First-principles data

r2SCAN on HSE06 geometries predicts that Li on Al's site next to Sc on Al's site in wurtzite AlN (P63mc) (charge +1, spin 3/2, about Cs symmetry, nucleus: Al with 4 N at 1.85 to 1.91 Å, 1.91 Å from the atom with the most spin, mean of 2 alike) (remark: the isotropic part lacks core polarization) has an isotropic ²⁷Al hyperfine coupling a of -8.47 MHz and an axial ²⁷Al hyperfine coupling b (A∥ = a + 2b) of 0.38 MHz.
DD-PBE0 on HSE06 geometries predicts that Re on Al's site in α-Al2O3 (R-3c) (charge +1, spin 3/2, about C3 symmetry, nucleus: Al with 6 O at 1.85 to 1.97 Å, 3.3 Å from the atom with the most spin, mean of 3 alike) (remark: the isotropic part lacks core polarization) has an isotropic ²⁷Al hyperfine coupling a of 5.23 MHz and an axial ²⁷Al hyperfine coupling b (A∥ = a + 2b) of 0.77 MHz.